α-Al, neutral interstitial H atom, relative to the pure elements, supercell of 27 atoms
functional: optB86b-vdW
remark: doubtful: it includes the strain energy of another functional's geometry
energy of formation: 0.75 eV

Al2GaPAs2 (P3m1, no. 156), neutral Ga vacancy, relative to the pure elements, supercell of 24 atoms
functional: MACE-MPA-0 (machine-learned potential)
energy of formation: 3.09 eV

Zr2HfSiO8 (I-4, no. 82), neutral O vacancy (3-fold site), relative to the pure elements, supercell of 24 atoms
functional: rSCAN
remark: doubtful: it includes the strain energy of another functional's geometry
energy of formation: 6.74 eV

SiO2 (P1, no. 1), neutral O vacancy (site 7 of 8), 24-atom host supercell, Si-rich regime
functional: PBE+D3(BJ)
remark: doubtful: it includes the strain energy of another functional's geometry
energy of formation: 1.34 eV

Sn3PtSe8 (P-3m1), neutral Se vacancy (site 3 of 4), 36-atom cell, from the pure elements
functional: r²SCAN+rVV10
energy of formation: 2.30 eV

ordered KTa0.5Nb0.5O3 (P4/mmm, no. 123), neutral Nb-on-Ta antisite defect, relative to the pure elements, supercell of 40 atoms
functional: DFT-PBE
remark: doubtful: it includes the strain energy of another functional's geometry
energy of formation: 0.55 eV

face-centered tetragonal In, neutral interstitial N atom, relative to the pure elements, supercell of 27 atoms
functional: MACE-MPA-0 (machine-learned potential)
remark: doubtful
energy of formation: 1.26 eV

Zr4Al2CN (P-3m1), neutral N vacancy, 32-atom cell, from the pure elements
functional: rev-vdW-DF2
remark: doubtful: it includes the strain energy of another functional's geometry
energy of formation: 4.87 eV

ordered In0.2Ga0.8P (Imm2, no. 44), neutral P vacancy (next to 2 Ga and 2 In), relative to the pure elements, supercell of 30 atoms
functional: MACE-MPA-0+D3(BJ) (machine-learned potential)
energy of formation: 1.67 eV

LuGa3 (Pm-3m), neutral Ga interstitial, 32-atom cell, Lu-rich
functional: PBEsol+D3(BJ)
remark: doubtful: it includes the strain energy of another functional's geometry
energy of formation: 1.47 eV

SnSi7 (R3m), neutral Sn interstitial, 32-atom cell, Sn-rich
functional: DFT-PBEsol
energy of formation: 2.59 eV

MoZrN2 (P3m1, no. 156), neutral Mo vacancy, 36-atom supercell, -0.5% in-plane biaxial strain, (0001)-oriented in the ordered crystal's frame, pure-element reservoirs
functional: DFT-PBEsol
energy of formation: 0.67 eV

CaCdSi2O6 (C2/c), neutral O vacancy (site 1 of 3), 40-atom cell, from the pure elements
functional: DFT-PBEsol
energy of formation: 5.92 eV

Zr2HfS6 (P-3m1, no. 164), neutral interstitial O atom, relative to the pure elements, supercell of 36 atoms
functional: r²SCAN+rVV10
remark: doubtful: it includes the strain energy of another functional's geometry
energy of formation: -1.20 eV

In5PAs4 (Cm), neutral As vacancy (site 3 of 4), 30-atom cell, from the pure elements
functional: DFT (r2SCAN)
remark: doubtful
energy of formation: 2.73 eV

Sn3TiS7Se, neutral Sn vacancy (next to 5 S and 1 Se) in a sheet, relative to the pure elements, supercell of 36 atoms
functional: DFT-PBE
energy of formation: 2.82 eV

Ni4GeSi (Pmn21), neutral Si-on-Ni antisite (site 4 of 4), 24-atom cell, from the pure elements
functional: PET-OMat-S (machine-learned potential)
energy of formation: 1.45 eV

NiCoSi2 (P21, no. 4), neutral Si vacancy (next to 4 Co, 3 Ni and 6 Si), relative to the pure elements, supercell of 32 atoms
functional: DFT (r2SCAN)
remark: doubtful: it includes the strain energy of another functional's geometry
energy of formation: 0.67 eV

GaB5As6 (Pmm2), neutral Ga-on-As antisite (site 3 of 4), 24-atom cell, from the pure elements
functional: r²SCAN+D3(BJ)
remark: doubtful: it includes the strain energy of another functional's geometry
energy of formation: 2.22 eV

Cd3SSeTe (P3m1, no. 156), neutral Te-on-S antisite defect, relative to the pure elements, supercell of 24 atoms
functional: DFT (r2SCAN)
remark: doubtful: it includes the strain energy of another functional's geometry
energy of formation: 0.26 eV

ordered Pt5Ga0.5Al0.5P (Pmmm, no. 47), neutral Al-on-Pt antisite defect (site 4 of 4), relative to the pure elements, supercell of 28 atoms
functional: DFT-PBE
remark: doubtful: it includes the strain energy of another functional's geometry
energy of formation: 0.06 eV

AgLi (P3m1, no. 156), neutral Ag vacancy (site 2 of 2), 36-atom host supercell, Ag-rich regime
functional: r²SCAN+D4
energy of formation: 0.99 eV

ordered Hf0.5Zr0.25Ti0.25O2 (P-42m, no. 111), neutral Ti-on-Hf antisite defect, relative to the pure elements, supercell of 24 atoms
functional: SevenNet-l3i5 (machine-learned potential)
energy of formation: 2.01 eV

B2NP (R3m, no. 160), neutral N vacancy, relative to the pure elements, supercell of 28 atoms
functional: DFT (LDA)
remark: doubtful
energy of formation: 2.58 eV

2H-CuScO2, neutral Cu-on-Sc antisite defect, relative to the pure elements, supercell of 32 atoms
functional: SevenNet-l3i5 (machine-learned potential)
energy of formation: 7.75 eV

CuSrSb (P63/mmc, no. 194), neutral Cu vacancy, relative to the pure elements, supercell of 24 atoms
functional: DFT (LDA)
remark: doubtful: it includes the strain energy of another functional's geometry
energy of formation: 0.16 eV

marcasite-type RuP2 (Pnnm), neutral Ru vacancy, 24-atom cell, Ru-rich
functional: DFT-PBE
energy of formation: 4.31 eV

GaSe, neutral Ga vacancy in a sheet, 32-atom host supercell, Se-rich regime
functional: DFT-PBEsol
energy of formation: 1.37 eV

ordered ZnS0.75Se0.25 (Amm2, no. 38), neutral Zn vacancy (next to 2 S and 2 Se), relative to the pure elements, supercell of 48 atoms
functional: DFT-PBEsol
remark: doubtful: it includes the strain energy of another functional's geometry
energy of formation: 3.50 eV

ZnGaInO4 (R3m, no. 160), neutral Ga-on-Zn antisite defect, relative to the pure elements, supercell of 28 atoms
functional: vdW-DF-cx
remark: doubtful: it includes the strain energy of another functional's geometry
energy of formation: 0.19 eV

MoTaCN (P3m1, no. 156), neutral Ta vacancy, relative to the pure elements, supercell of 36 atoms
functional: SevenNet-l3i5 (machine-learned potential)
energy of formation: 1.59 eV

CdZnSi2O6 (R3), neutral Si interstitial, 40-atom cell, from the pure elements
functional: DFT-PBE
remark: doubtful: it includes the strain energy of another functional's geometry
energy of formation: 7.06 eV